DFT results

Crystal; Space group; Theory; Theoretical energy gap minus the level depth of the self-trapped hole polaron [eV]
Rb3Ba5TiNb2VO15(O2); P1; derived from HSE06, and from the study of self-trapping (r²SCAN, with the carrier's self-interaction removed); 2.23
NaMg₂₃ON₇F₂₄; P4mm; derived from HSE06, and from the study of self-trapping (r²SCAN+rVV10, with the carrier's self-interaction removed); 2.34
Rb₂TeCl₄; I4/mmm; derived from HSE06, and from the study of self-trapping (r²SCAN+rVV10, with the carrier's self-interaction removed); 1.69
CdMoTeO₆; P4̄2₁m; derived from HSE06, and from the study of self-trapping (r²SCAN+rVV10, with the carrier's self-interaction removed); 2.84
Cs₆Ta₅NbBrF₃₅; P1; derived from HSE06, and from the study of self-trapping (r²SCAN+rVV10, with the carrier's self-interaction removed); 1.17
Li₂CuPO₄; Pmn2₁; derived from HSE06, and from the study of self-trapping (r²SCAN, with the carrier's self-interaction removed); 2.03